r2SCAN+rVV10 predicts that the (010) surface of monoclinic ZnCd2MgO4 (space group C2/m) (4.7 Å thick film) has a work function of 4.7 eV. DFT-PBEsol predicts that the (100) surface of tetragonal Ni2PdCoFe4 (space group I4mm) (5.4 Å thick film) has a work function of 4.8 eV. DFT-PBEsol predicts that the (001) surface of orthorhombic Al6Ga2Co (space group Immm) (18.7 Å thick film) has a work function of 4.5 eV. DFT-r2SCAN predicts that the (100) surface of tetragonal PdPt2Ti2 (space group P4/mbm) (10.9 Å thick film) has a work function of 4.3 eV. DFT-HSE06 gives the (0001) surface of Cu3Si (space group P63/mmc) (10.2 Å film) a work function of 4.9 eV. DFT-HSE06 gives the (100) surface of tetragonal TaHfVC3 (space group I4mm) (4.7 Å thick film) a work function of 4.0 eV. DFT-r2SCAN predicts that the (100) surface of HfPd4In3 (space group I4/mmm) (6.9 Å film) has a work function of 4.4 eV. DFT-r2SCAN gives the (001) surface of Ti6TaCo5 (space group Immm) (18.9 Å film) (remark: doubtful) a work function of 4.1 eV. DFT-HSE06 gives the (101) surface of tetragonal Ti2Ge (space group P4/nmm) (9.7 Å thick film) a work function of 3.0 eV. r2SCAN+D3(BJ) predicts that a sheet of ScTeSe4 (space group C2/m) (1 layer) has a work function of 6.1 eV. DFT-r2SCAN gives the (001) surface of orthorhombic Ir2Mo (space group Cmcm) (10.9 Å thick film) a work function of 5.0 eV. v2-sregTM gives the (11-20) surface of rhombohedral HgAsP (space group R3m) (3.5 Å thick film) a work function of 4.4 eV. DFT-PBEsol predicts that the (10-10) surface of hexagonal PtHf6P2 (space group P-62m) (6.3 Å thick film) has a work function of 4.0 eV. DFT-HSE06 gives the (110) surface of MgPtNiAl (space group F-43m) (4.3 Å film) a work function of 4.0 eV. DFT (LDA) gives the (100) surface of tetragonal CrMoW (space group P4/nmm) (4.6 Å thick film) a work function of 4.3 eV. r2SCAN+SOC predicts that the (11-20) surface of rhombohedral HfScN2 (space group R-3m) (6.3 Å thick film) has a work function of 3.1 eV.